Computed values

Formula; Space group; Functional; Result
monoclinic Cs3Pu2ZrSe6; C2/m; r2SCAN+rVV10; "Pu 6d contribution to N(EF) in states per eV per Pu atom 0.22; Pu 5f contribution to N(EF) in states per eV per Pu atom 1.97; Zr 4d contribution to N(EF) in states per eV per Zr atom 1.24; Se 4p contribution to N(EF) in states per eV per Se atom 0.041"
hexagonal LaYPd4Ge2; P-6m2; DFT-r2SCAN; "La 5d contribution to N(EF) in states per eV per La atom 0.76; La 4f contribution to N(EF) in states per eV per La atom 0.091; Y 4d contribution to N(EF) in states per eV per Y atom 0.47; Pd 4d contribution to N(EF) in states per eV per Pd atom 0.26; Ge 4s contribution to N(EF) in states per eV per Ge atom 0.030; Ge 4p contribution to N(EF) in states per eV per Ge atom 0.78"